Calculations on a substrate-free Hf<sub>0.5</sub>Zr<sub>0.5</sub>O<sub>2</sub> film 6 cation layers thick, cut parallel to the (001) plane of the monoclinic P21/c crystal (hafnium and zirconium occupying alternate planes, 2 NH<sub>3</sub> added to each face of the 27 Å² cell) with r2SCAN+rVV10 (remark: not checked against measurements) yield a surface stress along the cell's 5.11 Å edge (positive if tensile) of -0.85 N/m, a surface stress perpendicular to the cell's 5.11 Å edge (positive if tensile) of -0.98 N/m and a magnitude of the shear surface stress along the cell's 5.11 Å edge of 0.17 N/m.